First-principles data

| Compound | Space group | System | Functional | Remark | Result |
|---|---|---|---|---|---|
| NbTa2W3 | Amm2 | - | DFT-PBEsol | - | incompressibility 256 GPa |
| Ba2CuAuO4 | P4/mmm | -2% biaxial strain in the (100) plane | DFT (LDA) | - | average DOS within approximately ±0.2 eV of the Fermi level 0.725 states/eV per atom; maximum spin magnetic moment on a single atom 0.001 μB |
| CdSnGeZnO4 | Pm | +3% shear deformation between [010] and [001] | DFT-PBEsol | doubtful | static k value 22.5 |
| Hg3NI3 | Pm | - | DFT-HSE06 | - | calculated minimum direct energy gap 0.730 eV |